DFT results

Cd2Be3Te5 [I-4m2] by HSE12s → theoretical Eg^dir 2.524 eV
ZnTa₂O₆ (zinc tantalate) [C2], -1.2% biaxial strain in the (001) plane by HSE → theoretical Eg^dir 5.752 eV; vs measured: unstrained ZnTa2O6 (Pbcn): band gap = 4.36 eV